{"formula": "tetragonal In8Bi", "sg": "I4/mmm", "case": "(301) surface plane", "xc": "r²SCAN+rVV10", "surface energy per unit area [J/m²]": 0.48}
{"formula": "orthorhombic AgTiO2F", "sg": "Ima2", "case": "(011) surface plane", "xc": "r2SCAN", "surface energy per unit area [J/m²]": 0.83}